DFT results

orthorhombic Ca2ZnCrN4 in Pmn21, No. 31, (110) slab, Zn-terminated, with N beneath, from the bulk band edges by r2SCAN meta-GGA → electron affinity (EA) 2.5 eV
Tl5Se2I in I4/mcm, (001) surface, ending in half a plane of I over 2 Tl, from the bulk band edges by HSE06 hybrid DFT → electron affinity (EA) 3.6 eV
monoclinic CuAlTeS in Cc, No. 9, (010) slab, Cu-terminated, with TeS beneath, from the bulk band edges by HSE06 hybrid DFT → electron affinity (EA) 3.4 eV
cubic CdZn3S4 in P-43m, No. 215, (110) slab, S-terminated, with 2 Zn beneath, from the bulk band edges by r2SCAN meta-GGA → electron affinity (EA) 4.1 eV
tetragonal CuAl2AsSe2 in I-4m2, No. 119, (100) slab, CuAl2AsSe2-terminated, with CuAl2AsSe2 beneath, from the bulk band edges by HSE06 hybrid DFT → electron affinity (EA) 3.8 eV
orthorhombic dicalcium silicide, (100) slab, Ca-terminated, with Ca and 2 Si beneath, from the bulk band edges by r2SCAN meta-GGA → electron affinity (EA) 1.8 eV
monoclinic LaY3Se6 in P21/m, No. 11, (30-1) slab, Se-terminated, with 2 Se beneath, from the bulk band edges by r²SCAN+rVV10 → electron affinity (EA) 4.9 eV
tetragonal Cs2SrV4O12 in P4/mmm, No. 123, (001) slab, terminated by a half layer of Cs2Sr, with 4 O beneath, from the bulk band edges by HSE06 hybrid DFT → electron affinity (EA) 2.5 eV
Fe2Se3S in Pm, (110) surface, ending in 2 Se over 2 Fe, from the bulk band edges by HSE06 hybrid DFT → electron affinity (EA) 3.7 eV
orthorhombic RbLiBr2 in Cmcm, No. 63, (100) slab, RbLiBr2-terminated, with RbLiBr2 beneath, from the bulk band edges by HSE06 hybrid DFT → electron affinity (EA) 1.5 eV
BaGe2 in Pnma, (101) surface, ending in Ge over BaGe3, from the bulk band edges by HSE06 hybrid DFT → electron affinity (EA) 2.9 eV
orthorhombic BaLa2Cr2TiO9 in Cmmm, No. 65, (110) slab, CrO2-terminated, with La beneath, from the bulk band edges by HSE06 hybrid DFT → electron affinity (EA) 2.3 eV
rhombohedral InIrSe3 in R-3, No. 148, (0001) slab, In-terminated, with 3 Se beneath, from the bulk band edges by r²SCAN+rVV10 → electron affinity (EA) 4.3 eV
Ca2CrNbO6 in P21/c, (001) surface, ending in 2 O over CrNb, from the bulk band edges by r²SCAN+U → electron affinity (EA) 3.0 eV
cubic VRuAs in F-43m, No. 216, (311) slab, V-terminated, with As beneath, from the bulk band edges by r2SCAN meta-GGA → electron affinity (EA) 4.4 eV
rhombohedral YSc3(BO3)4 in R32, No. 155, (01-12) slab, terminated by a half layer of O, with ScBO (out of YScB2O2), a half layer of O and O beneath, from the bulk band edges by HSE06 hybrid DFT → electron affinity (EA) 1.2 eV